Computed values

Q: What does r2SCAN+rVV10 give for Sr2Pd3Sb2 (P2_1/c, no. 14)?
A: The average Bader volume of Sr is 20.1 Å³, the average Bader volume of Pd is 24.7 Å³ and the average Bader volume of Sb is 30.8 Å³.

Task: estimate the r²SCAN result for NaSmGeO4 (Pnma, no. 62).
Answer: conduction-band effective mass along a 0.43 m_e, electron effective mass along c 0.46 m_e and conduction-band effective mass along b 0.48 m_e

Q: What does r²SCAN give for Sr3CoON2 (P4/mmm, no. 123)?
A: The ⟨μ_spin(Co)⟩ including induced moments is 3 Bohr magnetons.

Task: estimate the r²SCAN result for Zr2Ir6B (Fm-3m, no. 225).
Answer: incompressibility 292 GPa